Simulation summary

When Na4CaCd3Zr2O10 in P-1, No. 2 (gap: HSE06, wavelength: 589, thickness: 500) is calculated with an independent-particle absorption spectrum (r2SCAN, shifted to HSE06's gap), the theoretical energy of the absorption threshold above the fundamental gap is 0.50 eV, the refractive index at a wavelength of 589 nm is 1.96 and the Δn(589 nm) is 0.079.
We ran r2SCAN+rVV10 on Au3SeF in R3m, No. 160 and found that its net spin moment is 0.0 μB/atom.
We ran DFT-r2SCAN on Al2GeO5 in C2/c, No. 15 and found that its shear modulus is 138 GPa and its tensile modulus is 347 GPa.
We ran DFT-r2SCAN on ReMn2AlC in P4/mmm, No. 123 and found that its net spin moment is 0.0 μB/atom.
We ran r2SCAN+U on LuCuO3 in Pnma, No. 62 and found that its shear modulus is 70 GPa and its tensile modulus is 183 GPa.
When hexagonal FeGe in P6/mmm is calculated with r2SCAN with spin-orbit coupling in second variation, the orbital moment mL of the most magnetic atom calculated with r²SCAN is 0.045 μ_B.
We ran r2SCAN+rVV10 on Ag2CuSbO4 in P1, No. 1 and found that its theoretical band gap is 0.0 eV.
We ran DFT-r2SCAN on LaYTiO5 in P2_1/m, No. 11 and found that its ρ is 5.11 g/cm^3, its signed distance to the hull of all other phases (positive above) is 18 meV/atom and its cohesive energy Ec is 7.06 eV atom⁻¹.
We ran DFT-r2SCAN on AlGe2MoN5 in Cmc2_1, No. 36 and found that its theoretical smallest valence-to-conduction band separation at the same k-point is 1.01 eV.
When CaAl3P3 in R3m, No. 160 is calculated with DFT-r2SCAN, the theoretical smallest valence-to-conduction band separation at the same k-point is 1.80 eV.
We ran r2SCAN+rVV10 on Gd2SnO5 in C2/m, No. 12 and found that its maximum magnetic moment on an individual atom is 6.87 μ_B, its saturation magnetisation μ_0M_s is 0.00 T and its energy change from FM to the most stable non-FM ordering is -3 meV per magnetic atom.
We ran DFT-r2SCAN on a FeRu(20-21) slab in P-6m2, No. 187 and found that its surface energy σ is 2.7 J/m^2.
When Al2ZrS5 in Cm, No. 8 is calculated with r2SCAN+rVV10, the ρ is 2.95 g/cm^3, the signed distance to the hull of all other phases (positive above) is 52 meV/atom and the cohesive energy Ec is 5.02 eV atom⁻¹.
We ran r2SCAN+rVV10 on NbSiSe3 in R-3, No. 148 and found that its formation enthalpy is -0.7 eV atom⁻¹.
When ordered MnTe0.5Se0.5 in P-6m2, No. 187 is calculated with DFT-r2SCAN, the K0 is 61 GPa.
When a NaRaP(10-10) slab in P-62m, No. 189 is calculated with DFT-r2SCAN (remark: may be polar), the surface energy σ is 0.6 J/m^2.